ZnCoCs6Cl10 in I-42m, No. 121, [110] axis strained uniaxially by -2.4%
functional: PET-OMat-S (machine-learned potential)
strain energy Es: 0.900 meV per atom
tension-positive uniaxial stress: -0.337 GPa

Al3GaIn2P6 in Cm, No. 8, [010] axis strained uniaxially by -1%
functional: PET-OMat-S (machine-learned potential)
strain energy Es: 0.774 meV per atom
tension-positive uniaxial stress: -1.093 GPa

cubic spinel In2CdO4, under biaxial strain of -1% in the (110) plane
functional: CHGNet 0.3.0 (machine-learned potential)
strain energy Es: 1.337 meV per atom
average in-plane stress (tensile positive): -1.472 GPa

rocksalt SrO, [001] axis strained uniaxially by +2%
functional: DFT-PBEsol
strain energy Es: 3.056 meV per atom
tension-positive uniaxial stress: 2.917 GPa

Al3Ga2BAs6 in P3m1, No. 156, [11-20], [1-100] shear strain component = +2.25%
functional: MACE-MPA-0 (machine-learned potential)
strain energy Es: 1.083 meV per atom
τ_shear: 0.695 GPa

L11 PtCo, uniaxial strain ∥ [0001]: -4.5%, transverse dimensions constant
functional: MEAM (force field)
strain energy Es: 32.51 meV per atom
tension-positive uniaxial stress: -17.75 GPa

MnSrO3 in C2221, No. 20, under biaxial strain of +1.5% in the (001) plane
functional: SevenNet-l3i5+D3(BJ) (machine-learned potential)
remark: not the ground state
strain energy Es: 3.913 meV per atom
average in-plane stress (tensile positive): 3.369 GPa

RbYS2 in R-3m, +1% biaxial strain in the (11-20) plane
functional: PET-OMAD-S (machine-learned potential)
strain energy Es: 1.475 meV per atom
average in-plane stress (tensile positive): 0.894 GPa

HfNF in P-1, -1% biaxial strain in the (001) plane
functional: DFT-PBE
strain energy Es: 2.004 meV per atom
average in-plane stress (tensile positive): -2.069 GPa

rocksalt ZnO in Fm-3m, No. 225, uniaxial strain ∥ [110]: +2%, transverse dimensions constant
functional: PBEsol+D3
strain energy Es: 3.735 meV per atom
tension-positive uniaxial stress: 5.780 GPa

Y2GeSiO7 in Cm, No. 8, [001] axis strained uniaxially by +1.5%
functional: SevenNet-0 (machine-learned potential)
strain energy Es: 0.995 meV per atom
tension-positive uniaxial stress: 1.549 GPa

Fe2O3 in R-3c, No. 167, [1-100] axis strained uniaxially by +0.5%
functional: rigid-ion Morse (force field)
strain energy Es: 0.204 meV per atom
tension-positive uniaxial stress: 1.397 GPa